Calculated properties

Calculations on La11Ni4In9 (space group Cmmm) (r2SCAN structure, axes c < a < b) with DFT (PBEsol) yield a specific Sharvin conductance, (001) plane of 0.350 ×10¹⁵ S/m², a specific Sharvin conductance, (100) plane of 0.149 ×10¹⁵ S/m², a specific Sharvin conductance, (010) plane of 0.178 ×10¹⁵ S/m², a specific Sharvin conductance, (110) plane of 0.165 ×10¹⁵ S/m², a specific Sharvin conductance, (101) plane of 0.342 ×10¹⁵ S/m² and a specific Sharvin conductance, (011) plane of 0.347 ×10¹⁵ S/m².
With LAK, we obtain for η-TiNi3 (space group P63/mmc) (r2SCAN structure) a specific Sharvin conductance, (0001) plane of 0.167 ×10¹⁵ S/m², a specific Sharvin conductance, (10-10) plane of 0.111 ×10¹⁵ S/m², a specific Sharvin conductance, (11-20) plane of 0.112 ×10¹⁵ S/m² and a specific Sharvin conductance, (10-11) plane of 0.126 ×10¹⁵ S/m².
With DFT (PBEsol), we obtain for CsCl-type YCd (r2SCAN structure) a specific Sharvin conductance, (001) plane of 0.568 ×10¹⁵ S/m², a specific Sharvin conductance, (110) plane of 0.615 ×10¹⁵ S/m² and a specific Sharvin conductance, (111) plane of 0.604 ×10¹⁵ S/m².
With r2SCAN+SOC, we obtain for orthorhombic Al4 Ni1 Y1 (space group Cmcm) (r2SCAN structure, axes a < c < b) a specific Sharvin conductance, (001) plane of 0.483 ×10¹⁵ S/m², a specific Sharvin conductance, (100) plane of 0.540 ×10¹⁵ S/m², a specific Sharvin conductance, (010) plane of 0.303 ×10¹⁵ S/m², a specific Sharvin conductance, (110) plane of 0.527 ×10¹⁵ S/m², a specific Sharvin conductance, (101) plane of 0.531 ×10¹⁵ S/m² and a specific Sharvin conductance, (011) plane of 0.455 ×10¹⁵ S/m².
With DFT (PBEsol), we obtain for D024 ZrPd3 (space group P63/mmc) (r2SCAN structure) a specific Sharvin conductance, (0001) plane of 0.272 ×10¹⁵ S/m², a specific Sharvin conductance, (10-10) plane of 0.188 ×10¹⁵ S/m², a specific Sharvin conductance, (11-20) plane of 0.186 ×10¹⁵ S/m² and a specific Sharvin conductance, (10-11) plane of 0.200 ×10¹⁵ S/m².
Calculations on tetragonal Hf1 Se1 Si1 (space group P4/nmm) (r2SCAN structure) with r2SCAN+SOC yield a specific Sharvin conductance, (001) plane of 0.0728 ×10¹⁵ S/m², a specific Sharvin conductance, (100) plane of 0.289 ×10¹⁵ S/m², a specific Sharvin conductance, (110) plane of 0.267 ×10¹⁵ S/m², a specific Sharvin conductance, (101) plane of 0.274 ×10¹⁵ S/m² and a specific Sharvin conductance, (111) plane of 0.259 ×10¹⁵ S/m².
With DFT (PBEsol), we obtain for S phase (Al2CuMg) (remark: not checked against measurements) a specific Sharvin conductance, (111) plane of 0.662 ×10¹⁵ S/m² and an orientation-averaged ballistic conductance per unit area of 0.625 ×10¹⁵ S/m².
With r2SCAN+SOC, we obtain for tetragonal B4 La1 Os4 (space group P42/n) (r2SCAN structure) a specific Sharvin conductance, (001) plane of 0.383 ×10¹⁵ S/m², a specific Sharvin conductance, (100) plane of 0.275 ×10¹⁵ S/m², a specific Sharvin conductance, (110) plane of 0.271 ×10¹⁵ S/m², a specific Sharvin conductance, (101) plane of 0.358 ×10¹⁵ S/m² and a specific Sharvin conductance, (111) plane of 0.342 ×10¹⁵ S/m².
Calculations on tetragonal Au2 Sn1 Y2 (space group P42/mnm) (r2SCAN structure) with DFT (PBEsol) yield a specific Sharvin conductance, (001) plane of 0.388 ×10¹⁵ S/m², a specific Sharvin conductance, (100) plane of 0.211 ×10¹⁵ S/m², a specific Sharvin conductance, (110) plane of 0.210 ×10¹⁵ S/m², a specific Sharvin conductance, (101) plane of 0.336 ×10¹⁵ S/m² and a specific Sharvin conductance, (111) plane of 0.310 ×10¹⁵ S/m².
With DFT (PBEsol), we obtain for rhombohedral Lu1 Mo6 Se8 (space group R-3) (r2SCAN structure) a specific Sharvin conductance, (0001) plane of 0.232 ×10¹⁵ S/m², a specific Sharvin conductance, (10-10) plane of 0.0982 ×10¹⁵ S/m², a specific Sharvin conductance, (11-20) plane of 0.0989 ×10¹⁵ S/m² and a specific Sharvin conductance, (10-11) plane of 0.151 ×10¹⁵ S/m².
With DFT (PBEsol), we obtain for orthorhombic La1 Te2 (space group Pma2) (r2SCAN structure, axes b < a < c) (remark: without dispersion, so weakly bound layers or chains may lie too far apart) a specific Sharvin conductance, (111) plane of 0.0535 ×10¹⁵ S/m².
With LAK, we obtain for orthorhombic B4 Re1 Y1 (space group Pbam) (r2SCAN structure, axes c < a < b) a specific Sharvin conductance, (111) plane of 0.262 ×10¹⁵ S/m².
Calculations on trigonal Ga3 Pt2 (space group P-3m1) (r2SCAN structure) with DFT (PBEsol) yield a specific Sharvin conductance, (0001) plane of 0.329 ×10¹⁵ S/m², a specific Sharvin conductance, (10-10) plane of 0.486 ×10¹⁵ S/m², a specific Sharvin conductance, (11-20) plane of 0.472 ×10¹⁵ S/m² and a specific Sharvin conductance, (10-11) plane of 0.451 ×10¹⁵ S/m².
Calculations on LiGe (space group I41/a) (r2SCAN structure) with r2SCAN+SOC (remark: its Fermi surface is small, so slight doping could change this greatly) yield a specific Sharvin conductance, (001) plane of 0.0424 ×10¹⁵ S/m², a specific Sharvin conductance, (100) plane of 0.0489 ×10¹⁵ S/m², a specific Sharvin conductance, (110) plane of 0.0494 ×10¹⁵ S/m², a specific Sharvin conductance, (101) plane of 0.0456 ×10¹⁵ S/m² and a specific Sharvin conductance, (111) plane of 0.0465 ×10¹⁵ S/m².
Calculations on orthorhombic Al1 Pt2 (space group Pnma) (r2SCAN structure, axes b < a < c) with LAK yield a specific Sharvin conductance, (001) plane of 0.538 ×10¹⁵ S/m², a specific Sharvin conductance, (100) plane of 0.375 ×10¹⁵ S/m², a specific Sharvin conductance, (010) plane of 0.488 ×10¹⁵ S/m², a specific Sharvin conductance, (110) plane of 0.451 ×10¹⁵ S/m², a specific Sharvin conductance, (101) plane of 0.434 ×10¹⁵ S/m² and a specific Sharvin conductance, (011) plane of 0.515 ×10¹⁵ S/m².
With r2SCAN meta-GGA, we obtain for tetragonal Ga2 Ta3 (space group P4/mbm) (r2SCAN structure) a specific Sharvin conductance, (001) plane of 0.553 ×10¹⁵ S/m², a specific Sharvin conductance, (100) plane of 0.327 ×10¹⁵ S/m², a specific Sharvin conductance, (110) plane of 0.308 ×10¹⁵ S/m², a specific Sharvin conductance, (101) plane of 0.503 ×10¹⁵ S/m² and a specific Sharvin conductance, (111) plane of 0.469 ×10¹⁵ S/m².
Calculations on LaPd (space group Cmcm) with TASK (remark: not checked against measurements) yield a specific Sharvin conductance, (001) plane of 0.739 ×10¹⁵ S/m², a specific Sharvin conductance, (100) plane of 0.560 ×10¹⁵ S/m², a specific Sharvin conductance, (010) plane of 0.509 ×10¹⁵ S/m², a specific Sharvin conductance, (110) plane of 0.575 ×10¹⁵ S/m², a specific Sharvin conductance, (101) plane of 0.688 ×10¹⁵ S/m² and a specific Sharvin conductance, (011) plane of 0.703 ×10¹⁵ S/m².
With DFT (PBEsol), we obtain for padmaite (BiPdSe) (r2SCAN structure) a specific Sharvin conductance, (001) plane of 0.311 ×10¹⁵ S/m², a specific Sharvin conductance, (110) plane of 0.290 ×10¹⁵ S/m² and a specific Sharvin conductance, (111) plane of 0.294 ×10¹⁵ S/m².
Calculations on LuNiGa (space group Pnma) (r2SCAN structure, axes b < a < c) with HSE06 hybrid DFT yield a specific Sharvin conductance, (111) plane of 0.537 ×10¹⁵ S/m².
With DFT (PBEsol), we obtain for orthorhombic Nb1 Pt1 Si1 (space group Pnma) (r2SCAN structure, axes b < a < c) a specific Sharvin conductance, (001) plane of 0.410 ×10¹⁵ S/m², a specific Sharvin conductance, (100) plane of 0.330 ×10¹⁵ S/m², a specific Sharvin conductance, (010) plane of 0.420 ×10¹⁵ S/m², a specific Sharvin conductance, (110) plane of 0.392 ×10¹⁵ S/m², a specific Sharvin conductance, (101) plane of 0.370 ×10¹⁵ S/m² and a specific Sharvin conductance, (011) plane of 0.399 ×10¹⁵ S/m².
Calculations on orthorhombic B4 Co2 Mo1 (space group Immm) (r2SCAN structure, axes a < b < c) with DFT (PBEsol) yield a specific Sharvin conductance, (111) plane of 0.570 ×10¹⁵ S/m².
With HSE06 hybrid DFT, we obtain for hexagonal VSi2 (remark: not checked against measurements) a specific Sharvin conductance, (0001) plane of 0.343 ×10¹⁵ S/m², a specific Sharvin conductance, (10-10) plane of 0.342 ×10¹⁵ S/m², a specific Sharvin conductance, (11-20) plane of 0.352 ×10¹⁵ S/m², a specific Sharvin conductance, (10-11) plane of 0.375 ×10¹⁵ S/m² and an orientation-averaged ballistic conductance per unit area of 0.367 ×10¹⁵ S/m².
Calculations on orthorhombic Ga (space group Cmcm) with DFT (PBEsol) (remark: not checked against measurements; the lattice has imaginary phonons at 295 K in one or more functionals) yield a specific Sharvin conductance, (001) plane of 1.26 ×10¹⁵ S/m², a specific Sharvin conductance, (100) plane of 0.974 ×10¹⁵ S/m², a specific Sharvin conductance, (010) plane of 1.02 ×10¹⁵ S/m², a specific Sharvin conductance, (110) plane of 0.990 ×10¹⁵ S/m², a specific Sharvin conductance, (101) plane of 1.15 ×10¹⁵ S/m² and a specific Sharvin conductance, (011) plane of 1.20 ×10¹⁵ S/m².
Calculations on tetragonal Ca1 Ge2 Zn2 (space group I4/mmm) (r2SCAN structure) with HSE06 hybrid DFT yield a specific Sharvin conductance, (001) plane of 0.264 ×10¹⁵ S/m², a specific Sharvin conductance, (100) plane of 0.304 ×10¹⁵ S/m², a specific Sharvin conductance, (110) plane of 0.308 ×10¹⁵ S/m², a specific Sharvin conductance, (101) plane of 0.303 ×10¹⁵ S/m² and a specific Sharvin conductance, (111) plane of 0.307 ×10¹⁵ S/m².
With r2SCAN meta-GGA, we obtain for tetragonal In1 La2 Pd2 (space group P4/mbm) (r2SCAN structure) a specific Sharvin conductance, (001) plane of 0.392 ×10¹⁵ S/m², a specific Sharvin conductance, (100) plane of 0.401 ×10¹⁵ S/m², a specific Sharvin conductance, (110) plane of 0.404 ×10¹⁵ S/m², a specific Sharvin conductance, (101) plane of 0.413 ×10¹⁵ S/m² and a specific Sharvin conductance, (111) plane of 0.423 ×10¹⁵ S/m².
With r2SCAN+SOC, we obtain for RhHg2 (space group P4/mmm) (r2SCAN structure) a specific Sharvin conductance, (001) plane of 0.493 ×10¹⁵ S/m², a specific Sharvin conductance, (100) plane of 0.430 ×10¹⁵ S/m², a specific Sharvin conductance, (110) plane of 0.551 ×10¹⁵ S/m², a specific Sharvin conductance, (101) plane of 0.449 ×10¹⁵ S/m² and a specific Sharvin conductance, (111) plane of 0.429 ×10¹⁵ S/m².
With r2SCAN+SOC, we obtain for LaRhIn2 (space group Cmcm) (r2SCAN structure, axes a < c < b) a specific Sharvin conductance, (001) plane of 0.391 ×10¹⁵ S/m², a specific Sharvin conductance, (100) plane of 0.341 ×10¹⁵ S/m², a specific Sharvin conductance, (010) plane of 0.341 ×10¹⁵ S/m², a specific Sharvin conductance, (110) plane of 0.353 ×10¹⁵ S/m², a specific Sharvin conductance, (101) plane of 0.360 ×10¹⁵ S/m² and a specific Sharvin conductance, (011) plane of 0.391 ×10¹⁵ S/m².
Calculations on orthorhombic As1 La1 N1 Ni2 (space group Cmcm) (r2SCAN structure, axes a < c < b) with DFT (PBEsol) yield a specific Sharvin conductance, (111) plane of 0.533 ×10¹⁵ S/m².
With HSE06 hybrid DFT, we obtain for Ba2Pd (space group Pnma) (r2SCAN structure, axes b < a < c) a specific Sharvin conductance, (111) plane of 0.224 ×10¹⁵ S/m².
With r2SCAN+SOC, we obtain for LaIr3 (space group R-3m) (r2SCAN structure) a specific Sharvin conductance, (0001) plane of 0.301 ×10¹⁵ S/m², a specific Sharvin conductance, (10-10) plane of 0.330 ×10¹⁵ S/m², a specific Sharvin conductance, (11-20) plane of 0.331 ×10¹⁵ S/m² and a specific Sharvin conductance, (10-11) plane of 0.329 ×10¹⁵ S/m².
With r2SCAN+SOC, we obtain for HfRh3 (space group Pm-3m) (r2SCAN structure) a specific Sharvin conductance, (001) plane of 0.985 ×10¹⁵ S/m², a specific Sharvin conductance, (110) plane of 0.991 ×10¹⁵ S/m² and a specific Sharvin conductance, (111) plane of 1.02 ×10¹⁵ S/m².
Calculations on tetragonal Au4 Ca1 Cd2 (space group I4/mmm) (r2SCAN structure) with r2SCAN meta-GGA yield a specific Sharvin conductance, (001) plane of 0.453 ×10¹⁵ S/m², a specific Sharvin conductance, (100) plane of 0.491 ×10¹⁵ S/m², a specific Sharvin conductance, (110) plane of 0.478 ×10¹⁵ S/m², a specific Sharvin conductance, (101) plane of 0.464 ×10¹⁵ S/m² and a specific Sharvin conductance, (111) plane of 0.470 ×10¹⁵ S/m².